Stillinger-Weber (force field) run on ZnHgTe2 in R3m, #160, (0001) biaxial strain, ε = -1% finished: volume = 30.6 Å³/atom